We ran DFT-PBEsol on cubic Br3FNa4 (space group Pm-3m) (remark: doubtful: the cell and its end members may not have kept one structure) and found that its mixing energy relative to NaF and NaBr in the Fm-3m structure is 124.5 meV atom⁻¹.